Calculated properties

MACE-MPA-0 (machine-learned potential) run on monoclinic CoCu3(001) surface (C2/c, No. 15), 3.5 Å thick layer finished: surface energy = 1.61 J/m²